Compound  Space group  Case  expt.  Method  ΔE$_f$ [eV atom⁻¹]
CaPt  Pnma  -  -  r2SCAN meta-GGA  -0.94
Mn2FeCl6  Pnnm  -  -  HSE06 hybrid DFT  -1.49
Mn2F5  C2/c  -  -  PBE+U  -2.77
PtS$_2$Cl$_6$  P-1  -  -  r²SCAN+D4  -0.44
CaC$_2$  Cmc2$_1$  -  CaC2 (C11, I4/mmm): formation enthalpy -59.8 kJ/mol, or -0.207 eV/atom (298 K)  r2SCAN meta-GGA  -0.12
Na2Pd2PtS4  Immm  -  -  r²SCAN+rVV10  -0.77
HfTa3O6  R-3  no spin  -  DFT (PBE)  -2.63
CeB$_6$  Pm-3m  -  formation enthalpy -81 kcal/mol (298 K)  r2SCAN meta-GGA  -0.58